Computed values

[hybrid DFT (HSE06)] ZnNbO3F (space group C2/m), (100) surface, ending in O over Zn, from the bulk band edges: ionization potential = 8.32 eV
[r2SCAN with HSE06 band edges] AuAsO4 (space group #15), H interstitial (H_i): donor level (+/0) above Ev = 1.92 eV, donor level (+/0) below Ec = 1.80 eV
[DFT (r2SCAN)] FeCuSr2O3S (101) surface (space group #129), O termination above Fe: surface energy γ = 0.90 J m-2
[hybrid DFT (HSE06)] bixbyite Y2O3, N–Al complex (N_O–Al_Y): magnetic moment (q = +4) = 1 μB, magnetic moment (q = +3) = 0 μB, magnetic moment (q = +2) = 1 μB, magnetic moment (q = 0) = 1 μB, magnetic moment (q = -1) = 0 μB
[hybrid DFT (HSE06)] α-CaF2, F–La complex (F_i–La_Ca): E_bind (positive means attraction) for (La_Ca–F_i)[+] formed from La_Ca[+] + F_i[0] = 0.13 eV, E_bind (positive means attraction) for (La_Ca–F_i)[0] formed from La_Ca[+] + F_i[−] = 0.89 eV
[DFT (r2SCAN)] Zn2BaO3 (010) surface (space group #71), Zn2BaO3 termination above Zn2BaO3: isotropic part of the surface stress tensor (positive for tension) = 2.3 N/m
[r2SCAN+rVV10] ordered CdTe0.75Se0.25 (space group #215), neutral vacancy on the Se sublattice (V_Se), Se-rich growth conditions: defect formation energy without geometry optimisation = 3.90 eV, ΔM_net = 0.0 μB
[r2SCAN with HSE06 band edges] Zn3LaAs3 (space group #62), As-on-Zn antisite (As_Zn), Wyck. 4c, x/a = 0.05, y/b = 0.25, z/c = 0.77 (remark: further charges may be stable): donor level (+/0) above Ev = 0.44 eV, donor level (+/0) below Ec = 0.01 eV
[RPA+ on r2SCAN's orbitals] diamond-cubic C, O_i migration, q=0 (remark: r2SCAN's own value at that k-point differs by 0.53 eV from that with the cell's usual sampling, so the defect's levels disperse or its state differs): 3D migration barrier = 3.20 eV
[hybrid DFT (HSE06)] 4H-SiC (space group #186), O–Ga complex (O_i–Ga_Si): E_bind (positive means attraction) for (Ga_Si–O_i)[+] formed from Ga_Si[0] + O_i[+] = 1.28 eV, E_bind (positive means attraction) for (Ga_Si–O_i)[0] formed from Ga_Si[−] + O_i[+] = 0.94 eV, E_bind (positive means attraction) for (Ga_Si–O_i)[−] formed from Ga_Si[−] + O_i[0] = -0.25 eV, E_bind (positive means attraction) for (Ga_Si–O_i)[3−] formed from Ga_Si[−] + O_i[2−] = -0.92 eV
[hybrid DFT (HSE06)] alpha-GaN, Be–As complex (Be_Ga–As_N) (remark: As_N–Be_Ga(+4) can rearrange into a lower defect; As_N–Be_Ga(+4) has rearranged away from the named sites; As_N–Be_Ga(+4) may not be converged; As_N–Be_Ga can rearrange into a lower defect): magnetic moment (q = +4) = 1 μB
[hybrid DFT (HSE06)] Ga2Mg2S5 (0001) surface (space group #164), S termination above Ga, from the bulk band edges: CBM depth below vacuum = 3.72 eV
[DFT (r2SCAN)] rock-salt MgO, Ti–Al complex (Ti_Mg–Al_Mg): energy of the lowest-lying structure found with net charge +3 and pair distance 4.21 Å, referenced to the closest pair = -0.10 eV
[r2SCAN with HSE06 band edges] orthorhombic cordierite Al4Mg2Si5O18, B replacing Si (B_Si), Wyck. 4a, frac. coords. 0 0 0.25 (remark: further charges may be stable): emission linewidth at 300 K for electron capture by the 0 charge state = 0.89 eV
[RPA+ on r2SCAN's orbitals] ZnS, Li migration by the vacancy mechanism, zinc-blende, on Zn's site, paired with a vacancy of Zn, charge -3 (remark: The guest and the vacancy have formal charges of one sign, so they may repel, and be kept together only by the definition; this method missed its lab check): 3D migration barrier = 1.14 eV
[DFT (r2SCAN)] AlTa4C3 (10-10) surface (space group #194), Ta2AlC2 termination above Ta4C2: work function = 4.40 eV